DFT results

At the r²SCAN+rVV10//rev-vdW-DF2 level, CH2N(ads) → HCN(ads) + H(ads) on Mo3Si(110) (Si termination, Si precoverage 17.7 nm⁻²) (simulation cell of 1.35 nm² in the surface plane) (remark: not checked against measurements; the surface itself rearranges; the layer rearranges into a higher form than its reference, and a lower one may exist; the layer rearranges into a lower form than its reference; the search may have missed a lower arrangement of the layer) shows a reaction energy for separately adsorbed reactants and products of 0.46 eV. At the r²SCAN ΔSCF on r²SCAN+rVV10 geometries level, a surface Pt atom (bonded to 9 Pt, and to N of the adsorbate; 0.4 Å above the adsorbate-free surface's top heavy atom; one of 3 alike) beside intact adsorbed HfCp(NMe2)3 on uncovered (111) face of platinum (surface coverage 0.94 nm⁻²) (remark: its lab check passed, but had no case like this) shows a Pt 4f7/2 binding energy (referenced to the Fermi level, calibrated to one measured line) of 71.49 eV, a platinum 4f7/2 core-electron binding energy shift (ΔCEBE) from the same level in the substrate of 0.42 eV, an initial-state contribution to the substrate-referenced platinum 4f7/2 binding-energy shift of 0.29 eV and a Pt 4f7/2 final-state shift vs. the substrate line of 0.13 eV. According to r²SCAN, an In atom (bonded to 5 O; to 4 O without the defect; 2.83 Å from the defect) at interstitial H (charge +1; as a hydroxyl; nearest metals In at 2.5 Å, Zn at 2.5 Å, In at 2.6 Å, In at 2.8 Å and In at 3.0 Å) in amorphous multicomponent oxide with In, Ga and Zn cations in a mole ratio of 4:1:1 (remark: such values missed their lab check, which had only other elements; a learned potential made the glass) has a ¹¹⁵In NMR quadrupolar coupling parameter C_Q of -271 MHz and a η_Q of 0.75. At the GGA-PBEsol level, the band of the O-H stretch of OH bonded to Si (3 modes per cell) at the reacting site before the step O-H* + MoO2Cl2 → O-MoO2Cl* + HCl on Si0.5Ge0.5(100), with OH on each dimer's Si and H on its Ge, on alternate sides of the row (1.2 nm² cell) (remark: one random arrangement of the alloy) shows an average length of the stretching bonds of 0.973 Å.